Calculated properties

| compound | space group | system | method | remark | result |
|---|---|---|---|---|---|
| SiHF2(a) → SiF2(a) + H(a) on the Mo(110) facet | - | - | optB88-vdW//rev-vdW-DF2 | the same calculation in rev-vdW-DF2 missed its lab check | transition-state energy relative to the adsorbed reactant 0.10 eV |
| SiBr3Cl(ads) on TiSi(210) (Si-term., b < c < a) | - | - | rev-vdW-DF2 | - | closest Br(ads)–Ti(surf) contact 2.77 angstrom; d(Cl–Si) in the adsorbate 2.05 angstrom; max. Si-Br bond length (adsorbate) 2.29 angstrom |
| bare W(110) | - | pentakis(dimethylamido)tantalum adsorbed on a full inhibitor layer of (dimethylamino)trimethylsilane (bound by SiMe3(NMe2) → SiC5H14N* + ½ H2; 2.0 per nm²), less one molecule per cell,, 1.48 nm² cell | rev-vdW-DF2//r²SCAN+rVV10 | not checked against measurements; its electronic state is in doubt | molecular ΔE_ads (negative for binding) -1.14 eV |
| Hf(NMe2)4 adsorbed on 4H-SiC(0001), with one OH on each top Si atom | - | coverage 1.02 per nm², intact | r²SCAN+rVV10 | an idealized termination; at best metastable, as a reacted form is lower in r2SCAN+rVV10 | surface preparation energy (distortion to the adsorption geometry) 0.40 eV; molecular deformation energy on adsorption 0.69 eV; interaction energy of adsorbate and substrate frozen in their adsorbed geometries -1.91 eV; dispersion component of the adsorption energy from the nonlocal correlation functional -0.86 eV |
| substitutional F at the O site in amorphous InGaZnO4 | - | at an O site originally bonded to Zn at 1.96 Å, In at 2.03 Å, In at 2.08 Å | HSE06 (relaxed in HSE06) | a learned potential made the glass; not checked against measurements; one site in one model | O vacancy filling energy relative to ½F2 (q = 0 empty, q = +1 filled, E_F at the CBM, negative if exothermic) -3.70 eV; O vacancy filling energy relative to ½F2 (q = +2 empty, q = +1 filled, E_F at the CBM, negative if exothermic) -3.88 eV |
| amorphous InGaZnO_x (In/Ga/Zn molar ratio 1/3/6) | - | O atom (bonded to 1 In, 1 Ga and 1 Zn; 3.93 Å from the defect) at an O vacancy holding one H (charge +1; as H on metal; the missing O was bonded to 1 Ga and 2 Zn; nearest metals Ga at 1.8 Å, Zn at 1.9 Å, Zn at 2.3 Å, Zn at 2.6 Å and Ga at 3.3 Å) | DFT (r2SCAN) | not checked against measurements; a learned potential made the glass; without the cell's charged background, about 0.2 eV higher per unit of positive charge; with the core hole its sign may differ | initial-state O 1s core-level binding energy shift relative to the O average in the defect-free film -0.25 eV; defect-induced initial-state shift in the O 1s binding energy of the same atom 0.09 eV |
| Bernal-stacked bilayer BN in the parallel Ab Bc configuration | - | under a vertical pressure of 0.5 GPa, sites lettered from the bottom, anions in capitals | r²SCAN+rVV10 | not checked against measurements | calculated E_g 5.09 eV |
| intermetallic SrMg2Pd | Cmcm | r2SCAN structure, axes a < c < b | LAK + Boltzmann transport with a constant relaxation time | the same calculation in r2SCAN missed its lab check on Hall coefficients for a constant mean free path; a component's sign depends on the scattering that is assumed; so anisotropic that a polycrystal's value can lie far from the mean | weak-field ordinary Hall coefficient at 295 K with the magnetic field along the a axis -1.52 ×10⁻¹⁰ m³/C; low-field ordinary Hall constant at 295 K for a field applied along the b direction (positive if hole-like) 0.572 ×10⁻¹⁰ m³/C; ordinary Hall coefficient R_0 in the low-field limit (T = 295 K, H ∥ c, negative for electrons) 0.641 ×10⁻¹⁰ m³/C; orientationally averaged weak-field ordinary Hall coefficient at 295 K -0.101 ×10⁻¹⁰ m³/C |
| gas-phase DI process e⁻ + GeF(OH)2 → 2e⁻ + GeF(OH)⁺ + OH | - | - | PBE0-D3(BJ)//ωB97X-D3(BJ) | not checked against measurements | thermodynamic threshold (T = 0 K) 12.45 eV |
| free pair of neutral zinc and tin atoms | - | lowest electronic state found, relative to the separate atoms | scalar-relativistic ωB97M-V | not checked against measurements | interaction potential at an internuclear distance of 1.3 Å 43.13 eV; interaction potential at an internuclear distance of 1.4 Å 27.98 eV; interaction potential at an internuclear distance of 1.5 Å 18.24 eV; interaction potential at an internuclear distance of 1.6 Å 11.86 eV; interaction potential at an internuclear distance of 1.8 Å 4.788 eV; interaction potential at an internuclear distance of 2 Å 1.601 eV |
| t-phase ZrO2 (P42/nmc) with 3.12% Ba (cation-site basis) and 1.56% compensating O vacancies (O-site basis) | - | clamped to the polar phase's (111) plane at +3% biaxial strain, in its own lowest orientation, one quasi-random Zr31BaO63 cell | DFT (r2SCAN) | not checked against measurements; the tetragonal cell is distorted, and is tetragonal only on average | shortest pseudocubic lattice parameter 5.184 angstrom; b_pc (a_pc ≤ b_pc ≤ c_pc) 5.193 angstrom; largest pseudocubic lattice parameter 5.274 angstrom |
| amorphous Al2O3 on amorphous InGaZnO4 | - | O atom (bonded to 1 H at 0.99 Å, 1 Zn at 2.04 Å and 2 In at 2.22 to 2.30 Å; bonded to the added H; 2.9 Å into the amorphous InGaZnO4 from the interface) at an O vacancy with added NH (charge +2; 1.4 Å into the amorphous InGaZnO4 from the interface) in a stack | r²SCAN ΔSCF on HSE06 geometries | atoms' shifts narrowly missed their lab check; one small model of the interface; includes a wider rearrangement of the stack; the passivant doesn't stay bonded at the defect | change in the same atom's O 1s binding energy on introducing the defect 1.71 eV |
| O vacancy with added Cl near the amorphous SiO2/amorphous InGaZnO4 interface | - | 6.4 Å into the amorphous InGaZnO4 from interface 1 | hybrid DFT (HSE06) | one site in one model; not checked against measurements | E_b(Cl) at constant q = +1 (vs. free Cl atom, E_b > 0 means bound) 3.71 eV |
| gas-phase dissociation SiH3(iBu) → SiH3 + iBu | - | - | r²SCAN-D4//ωB97X-D3(BJ) | not checked against measurements | D_0 3.27 eV |
| clean (0001) face of Al2O3 in the alpha phase | - | surface O atom (bonded to 2 Al, and to Si of the adsorbate; 0.5 Å above the adsorbate-free surface's top heavy atom) beside reacted SiMe2(NMe2)2 (split into C4H12NSi (on Al and O) and C2H6N (on Al)), coverage 0.73 per nm² | r²SCAN ΔSCF on r²SCAN+rVV10 geometries | its lab check passed, but had no case like this; other products may be lower | O 1s core-electron binding energy (CEBE) from the adsorbate-free substrate's vacuum level on a scale anchored to one measured line 536.52 eV; O 1s CLS relative to the substrate component 1.18 eV; O 1s initial-state shift vs. the substrate line 1.22 eV; final-state relaxation term in BE(O 1s) − BE(substrate O 1s) -0.04 eV |
| CH3N(CH3)CH2CHN(CH3)CH3(a) → CH3N(CH3)CH2CN(CH3)CH3(a) + H(a) on the Co(0001) facet | - | - | rev-vdW-DF2 | - | length of the breaking C-H bond in the transition state 1.63 angstrom; magnitude of the imaginary vibrational wavenumber at the saddle point, slab kept rigid 848 1/cm; net Bader charge of the adsorbate at the transition state -0.39 e; ZPE difference between transition state and initial state -0.14 eV |
| carbon | Fd-3m | point defect S_{C}, charge +2, atom: C with 3 C at 1.54 Å and 1 S at 1.70 Å, 1.7 Å from the defect | r²SCAN ΔSCF | such values missed their lab check | E_B(C 1s) − E_B(C 1s, perfect crystal) 2.86 eV; initial-state term of ΔE_B(C 1s) (defective minus perfect crystal) 2.98 eV; final-state term of the C 1s CLS (referenced to the defect-free bulk) -0.12 eV |
| HfO2 | Pca21 | interstitial Pd, in the lowest form on its migration path | DFT (r2SCAN) | a rival form or path lies close; not checked against measurements | algebraically smallest eigenvalue of P_ij, the elastic dipole tensor, in the +2 charge state with E_F at the valence-band edge (positive if the crystal expands) 18.1 eV; intermediate principal value of the elastic dipole tensor (positive = expansive) for charge state +2, Fermi level at the VBM 21.2 eV; elastic dipole tensor, max. principal value (q = +2, E_F at VBM, > 0 for expansion) 36.2 eV |
| molybdenum mononitride | Pnma | interstitial Ag diffusion, axes b < c < a | RPBE on r²SCAN geometries | not checked against measurements; the perfect host can distort, which makes this less sure | migration energy along [010] 2.66 eV; barrier to migration parallel to the (001) plane 3.20 eV; 3D migration barrier 2.97 eV; E_sol of Ag at the highest saddle point (μ_Ag = E_bulk) 11.83 eV; energy cost of the true interstitial over the most stable form, where it replaces a host atom on its site 2.01 eV; E_m for the direct interstitial mechanism, solute never residing on a host site 1.19 eV |
| β-Ga2O3 (C2/m) with Ge on 2.5% of the Ga sites (9.5×10²⁰ cm⁻³) | - | periodic array of neutral dopants, site beside 4 O, at the undoped r2SCAN lattice, site symmetry m, no spin-orbit coupling | DFT (r2SCAN) | the same calculation in HSE06 missed its lab check; another form is close in energy, and other methods may prefer it | calculated band-gap change ΔE_g for jellium electron doping of the pure host to the same carrier concentration -0.012 eV; blue shift of the absorption edge of the undoped host at the same electron concentration in jellium 1.039 eV; optical mass of the pristine host at the same free-electron density with compensating jellium 0.425 m₀; unscreened plasma energy ħω_p of the undoped host at the same electron density in jellium 1.76 eV |
| polar orthorhombic (Pca21) HfO2 with Nd on 6.25% of the cation sites and compensating vacancies on 1.56% of the O sites | - | stress-free, one quasi-random Hf30Nd2O63 cell | hybrid DFT (HSE06) | not checked against measurements | mean optical dielectric constant 4.38 |
| (10-10) face of AlN whose topmost Al atoms each carry one NH2 and whose topmost N atoms each carry one H | - | band of the antisymmetric N-H stretch of weakly hydrogen-bonded NH2 bonded to Al (6 modes per cell) at the reacting site before the step N-H* + MoO2Cl2 → N-MoO2Cl* + HCl, 0.9 nm² cell | DFT-PBEsol | - | intensity-weighted average harmonic wavenumber 3467 1/cm |
| gas-phase dissociative ionization e⁻ + Sn(iPr)(NMe2)2 → Sn(NMe2)2⁺ + iPr + 2 e⁻ | - | - | PBE0-D3(BJ)//ωB97X-D3(BJ) | not checked against measurements | thermodynamic threshold (T = 0 K) 7.60 eV |
| tantalum nitride | P-6m2 | interstitial H diffusion | PBEsol on rescaled r²SCAN geometries | not checked against measurements | E_m along [001] (no ZPE) 1.53 eV; ZPE-corrected migration barrier in the [001] direction (ZPE from r2SCAN) 1.42 eV |